Computed values

Q: What does r²SCAN give for FeIrY (Cmcm, No. 63)?
A: The cell volume per atom is 17.3 Å³/atom.

Q: What does r²SCAN give for Mg2Ga2O5 (C2/m) (no spin)?
A: The cell volume per atom is 10.2 Å³/atom.